Mg3B5C (space group Amm2) by DFT-PBE -> formation energy per atom -0.11 eV per atom
ZrMoCN (space group P-3m1), +1.5% biaxial strain in the (0001) plane by PET-MAD-S 1.6 (machine-learned potential) -> atomic volume 12.0 Å3/atom
Ti3Te4 (space group C2/m), -0.5% (001) biaxial strain by PET-OMat-S (machine-learned potential) -> total energy per atom referenced to zero strain 0.354 meV/atom, average in-plane stress (σ_xx + σ_yy)/2 (tensile > 0) -0.467 GPa
NiMo2 (space group I4/mmm), lattice parameters set to TiMo2 values by DFT (LDA) (remark: doubtful) -> mean Fermi velocity ⟨v_F⟩ 1.973 10⁵ m/s
NaHZnSiO4 (space group P2_12_12_1), +0.75% (100) biaxial strain by DFT-PBEsol -> CBM effective mass 0.44 mₑ
Fe4N (space group Pm-3m), ε = +1% along [001], all other strain components zero by DFT-PBEsol (remark: doubtful) -> magnetic moment per atom 1.63 μB per atom; vs experiment: unstrained Fe4N (Pm-3m): saturation moment per atom 1.8 μB
CdGa5P4 (space group R3m) by DFT (LDA) -> atomic volume 20.7 Å3/atom
NiCu3 (space group R-3m) by EAM (force field) -> atomic volume 11.6 Å3/atom
Mo3ReS6Se2 (space group P3m1), +3% shear, axes [1-100] and [11-20] by PBE+D3(BJ) -> DOS within ~0.4 eV of E_F 0.219 states/eV per atom, total energy per atom referenced to zero strain 3.934 meV/atom, stress in shear 2.396 GPa
VN (space group P6_3/mmc), -1% (0001) biaxial strain by DFT-r2SCAN -> lowest ω_opt(Γ) (< 0 if imaginary) 290.5 cm⁻¹
ordered Sn0.25Si0.25Ge0.5 (space group Pm), +0.75% (100) biaxial strain by DFT-r2SCAN -> atomic volume 25.1 Å3/atom
AgCu2In (space group F-43m) by DFT-PBE -> formation energy per atom 0.07 eV per atom